1. nitrided SiO<sub>2</sub> layer on the basal faces of 4H-SiC, Si atom (bonded to 2 O at 1.62 to 1.63 Å and 2 N at 1.67 to 1.92 Å; 2.5 Å from the defect's centre; 1.7 Å into the amorphous SiO2 from the interface at the Si face (0001) of 4H-SiC) at an O vacancy (charge +2; 3.9 Å into the amorphous SiO2 from the interface at the Si face (0001) of 4H-SiC) in a stack: HSE06 ΔSCF (remark: atoms' shifts narrowly missed their lab check; one small model of the interface; the frozen core made Si's shifts 12% too large in test molecules; not converged with the cell's size) Si 2p core-level shift relative to the same atom in the defect-free structure 1.32 eV
2. SiO2 on Si3N4, Si atom (bonded to 3 O at 1.65 to 1.70 Å and 1 Si at 2.36 Å; 1.3 Å from the defect's centre; 1.5 Å into the amorphous SiO2 from the interface) at an O vacancy (charge -2; 0.4 Å into the amorphous SiO2 from the interface) in a stack: r2SCAN ΔSCF on HSE06 geometries (remark: atoms' shifts narrowly missed their lab check; one small model of the interface; the carrier is trapped on other atoms nearby; the frozen core made Si's shifts 12% too large in test molecules; includes this model's interface dipole) Si 2p XPS peak shift toward higher binding energy from the average position inside the amorphous Si<sub>3</sub>N<sub>4</sub> before the defect is introduced -0.61 eV
3. SiO2 on Si0.75Ge0.25(110) strained to Si, Si atom (bonded to 1 F at 1.62 Å and 3 Si at 2.34 to 2.37 Å; bonded to the added F; 1.0 Å into the Si0.75Ge0.25 from the interface) at a Si dangling bond (backed by three Si, a centre of the Pb family) with added F (charge 0; 0.3 Å into the Si0.75Ge0.25 from the interface) in a stack: PBEsol ΔSCF on HSE06 geometries (remark: atoms' shifts narrowly missed their lab check; one small model of the interface; the frozen core made Si's shifts 12% too large in test molecules) Si 2p core-level shift relative to the same atom in the defect-free structure 0.87 eV, initial-state contribution to the Si 2p core-level shift relative to the same atom without the defect 0.78 eV, final-state term of ΔE<sub>B</sub>(Si 2p) relative to the same atom in the defect-free model 0.09 eV
4. Si(001)–SiO<sub>2</sub> interface subjected to a biaxial compression of 1.5%, Si atom (bonded to 1 H at 1.47 Å, 1 O at 1.65 Å and 2 Si at 2.28 to 2.31 Å; bonded to the added O; 1.2 Å into the Si from the interface) at interstitial O (charge 0; 0.1 Å into the Si from the interface) in a stack: PBEsol ΔSCF on HSE06 geometries (remark: atoms' shifts narrowly missed their lab check; one small model of the interface; the frozen core made Si's shifts 12% too large in test molecules) Si 2p core-level shift relative to the same atom in the defect-free structure 0.80 eV, initial-state contribution to the Si 2p core-level shift relative to the same atom without the defect 0.62 eV, final-state term of ΔE<sub>B</sub>(Si 2p) relative to the same atom in the defect-free model 0.18 eV